DFT results

* AgPt2Y [#139]: PBEsol mean ρ_0 × λ over crystal directions 15.62 10⁻¹⁶ Ω m², bulk resistivity × MFP, basal plane 15.73 10⁻¹⁶ Ω m², bulk resistivity × MFP, c direction 15.42 10⁻¹⁶ Ω m², isotropic Poisson ratio (VRH) 0.325, isotropic aggregate V_P 4.123 km/s, S-wave velocity of the polycrystalline material 2.101 km/s
* AlCoIrTa [#99]: PBEsol mean ρ_0 × λ over crystal directions 9.042 10⁻¹⁶ Ω m², bulk resistivity × MFP, basal plane 8.977 10⁻¹⁶ Ω m², bulk resistivity × MFP, c direction 9.173 10⁻¹⁶ Ω m², isotropic Poisson ratio (VRH) 0.293, isotropic aggregate V_P 5.314 km/s, S-wave velocity of the polycrystalline material 2.877 km/s
* AgBa2 [#164]: PBEsol mean ρ_0 × λ over crystal directions 23.17 10⁻¹⁶ Ω m², bulk resistivity × MFP, basal plane 24.39 10⁻¹⁶ Ω m², bulk resistivity × MFP, c direction 21.07 10⁻¹⁶ Ω m², isotropic Poisson ratio (VRH) 0.308, isotropic aggregate V_P 2.028 km/s, S-wave velocity of the polycrystalline material 1.069 km/s
* AlCuNbRh [#99]: PBEsol mean ρ_0 × λ over crystal directions 10.06 10⁻¹⁶ Ω m², bulk resistivity × MFP, basal plane 8.320 10⁻¹⁶ Ω m², bulk resistivity × MFP, c direction 17.32 10⁻¹⁶ Ω m², isotropic Poisson ratio (VRH) 0.290, isotropic aggregate V_P 6.069 km/s, S-wave velocity of the polycrystalline material 3.301 km/s
* CdLaY2 [#123]: PBEsol mean ρ_0 × λ over crystal directions 14.48 10⁻¹⁶ Ω m², bulk resistivity × MFP, basal plane 13.26 10⁻¹⁶ Ω m², bulk resistivity × MFP, c direction 17.76 10⁻¹⁶ Ω m², isotropic Poisson ratio (VRH) 0.271, isotropic aggregate V_P 3.302 km/s, S-wave velocity of the polycrystalline material 1.849 km/s
* GeNbNi [#139]: PBEsol mean ρ_0 × λ over crystal directions 15.69 10⁻¹⁶ Ω m², bulk resistivity × MFP, basal plane 19.20 10⁻¹⁶ Ω m², bulk resistivity × MFP, c direction 11.49 10⁻¹⁶ Ω m², relative energy vs. the P4/nmm polymorph -1.24 meV per atom, isotropic Poisson ratio (VRH) 0.292, isotropic aggregate V_P 6.153 km/s
* Cu2NiPt [#123]: PBEsol mean ρ_0 × λ over crystal directions 6.563 10⁻¹⁶ Ω m², bulk resistivity × MFP, basal plane 5.780 10⁻¹⁶ Ω m², bulk resistivity × MFP, c direction 9.002 10⁻¹⁶ Ω m², isotropic Poisson ratio (VRH) 0.352, isotropic aggregate V_P 4.843 km/s, S-wave velocity of the polycrystalline material 2.314 km/s
* MoTa2W [#123]: PBEsol mean ρ_0 × λ over crystal directions 6.907 10⁻¹⁶ Ω m², bulk resistivity × MFP, basal plane 6.836 10⁻¹⁶ Ω m², bulk resistivity × MFP, c direction 7.055 10⁻¹⁶ Ω m², isotropic Poisson ratio (VRH) 0.351, isotropic aggregate V_P 4.759 km/s, S-wave velocity of the polycrystalline material 2.280 km/s
* AuHfMgRu [#216]: PBEsol mean ρ_0 × λ over crystal directions 10.74 10⁻¹⁶ Ω m²
* WRu2Ga [P4/mmm]: PBEsol mean ρ_0 × λ over crystal directions 8.914 10⁻¹⁶ Ω m², bulk resistivity × MFP, basal plane 6.401 10⁻¹⁶ Ω m², bulk resistivity × MFP, c direction 41.48 10⁻¹⁶ Ω m², isotropic Poisson ratio (VRH) 0.318, isotropic aggregate V_P 5.630 km/s, S-wave velocity of the polycrystalline material 2.908 km/s
* PtTa [#123]: PBEsol mean ρ_0 × λ over crystal directions 8.449 10⁻¹⁶ Ω m², bulk resistivity × MFP, basal plane 8.076 10⁻¹⁶ Ω m², bulk resistivity × MFP, c direction 9.310 10⁻¹⁶ Ω m², isotropic Poisson ratio (VRH) 0.294, isotropic aggregate V_P 4.760 km/s, S-wave velocity of the polycrystalline material 2.571 km/s
* AgGaY [#187]: PBEsol mean ρ_0 × λ over crystal directions 20.82 10⁻¹⁶ Ω m², bulk resistivity × MFP, basal plane 25.14 10⁻¹⁶ Ω m², bulk resistivity × MFP, c direction 15.50 10⁻¹⁶ Ω m², isotropic Poisson ratio (VRH) 0.278, isotropic aggregate V_P 4.472 km/s, S-wave velocity of the polycrystalline material 2.480 km/s
* TiAg2 [P6/mmm]: PBEsol mean ρ_0 × λ over crystal directions 9.734 10⁻¹⁶ Ω m², bulk resistivity × MFP, basal plane 11.89 10⁻¹⁶ Ω m², bulk resistivity × MFP, c direction 7.146 10⁻¹⁶ Ω m², isotropic Poisson ratio (VRH) 0.352, isotropic aggregate V_P 4.613 km/s, S-wave velocity of the polycrystalline material 2.206 km/s
* HfMoZnZr [#99]: PBEsol mean ρ_0 × λ over crystal directions 9.118 10⁻¹⁶ Ω m², bulk resistivity × MFP, basal plane 8.173 10⁻¹⁶ Ω m², bulk resistivity × MFP, c direction 11.86 10⁻¹⁶ Ω m², isotropic Poisson ratio (VRH) 0.350, isotropic aggregate V_P 4.362 km/s, S-wave velocity of the polycrystalline material 2.096 km/s
* AgGa2La [#166]: PBEsol mean ρ_0 × λ over crystal directions 15.40 10⁻¹⁶ Ω m², bulk resistivity × MFP, basal plane 13.62 10⁻¹⁶ Ω m², bulk resistivity × MFP, c direction 20.86 10⁻¹⁶ Ω m², isotropic Poisson ratio (VRH) 0.295, isotropic aggregate V_P 4.059 km/s, S-wave velocity of the polycrystalline material 2.188 km/s